Computed values

a-SnO2-Ga2O3-In2O3 (23.2 mol% Ga2O3 and 21.7 mol% In2O3, balance SnO2)
functional: r²SCAN with HSE06's shift
remark: a learned potential made the glass
index of refraction (n) for 633 nm light: 2.034

a-PbO-WO3-TeO2 (molar ratio 46:40:14)
functional: r²SCAN+rVV10
remark: a learned potential made the glass; the cells have voids; this method failed its lab check; its conductivities tend to be low
k_AF (T = 600 K): 0.427 W/(m K)

a-Te54Sb33Ge13
functional: r²SCAN with HSE06's shift
remark: a learned potential made the glass; this method failed a lab check: Tauc gap, between like materials
theoretical Tauc gap: 0.593 eV

a-SiO2-ZrO2-B2O3 (molar ratio 75:20.8:4.2)
functional: r2SCAN
remark: a learned potential made the glass
static relative permittivity ε_r: 5.212

a-Al0.5Ba0.24Hf0.18La0.08O1.03N0.29
functional: r²SCAN+rVV10
remark: a learned potential made the glass
harmonic heat capacity at 500 K: 0.461 kJ/(kg K)
harmonic heat capacity at 600 K: 0.479 kJ/(kg K)

a-La2O3-Nb2O5 (molar ratio 59:41)
functional: r²SCAN+rVV10
remark: a learned potential made the glass
volumetric mass density: 5.63 g/cm³

amorphous Al57B35Si8 oxide
functional: r²SCAN+rVV10
remark: a learned potential made the glass
harmonic heat capacity at 500 K: 1.07 kJ/(kg K)
harmonic heat capacity at 600 K: 1.15 kJ/(kg K)

amorphous TiO2, H on O's site
functional: HSE06
remark: this method missed its lab check; a learned potential made the glass
std. dev. over sites, vertical level vs. VBM, 0 → +1: 0.17 eV

amorphous Si50B22Na18Al10 oxide
functional: r²SCAN+rVV10
remark: a learned potential made the glass
harmonic heat capacity at 500 K: 1.04 kJ/(kg K)
harmonic heat capacity at 600 K: 1.11 kJ/(kg K)

a-Te50Sb32Se18
functional: r²SCAN+rVV10
remark: a learned potential made the glass; its conductivities tend to be high
300 K min. thermal conductivity (Cahill-Pohl): 0.25 W/(m K)
high-T Cahill-Watson-Pohl minimum thermal conductivity: 0.25 W/(m K)
longitudinal sound velocity v_l: 2.28 km/s
shear wave velocity: 1.22 km/s

a-B2O3-SiO2 (molar ratio 37.9:62.1)
functional: r²SCAN+rVV10
remark: a learned potential made the glass
mass per unit volume: 2.035 g/cm³
elastic modulus (E): 37.180 GPa
mean cationic coordination number ⟨CN⟩: 3.459
average nearest-neighbor bond length: 1.498 angstrom
formation energy per atom: -2.738 eV/atom

amorphous Zr67Co33
functional: r2SCAN
remark: a learned potential made the glass
harmonic heat capacity at 100 K: 0.219 kJ/(kg K)
harmonic heat capacity at 150 K: 0.263 kJ/(kg K)
harmonic heat capacity at 200 K: 0.282 kJ/(kg K)
harmonic heat capacity at 250 K: 0.291 kJ/(kg K)
harmonic heat capacity at 300 K: 0.297 kJ/(kg K)
harmonic heat capacity at 400 K: 0.302 kJ/(kg K)